- ScInN2 (space group P4/mmm): WC (remark: doubtful: it includes the strain energy of another functional's geometry) formation energy referenced to the Fm3̄m phases of InN and ScN 75.49 meV per atom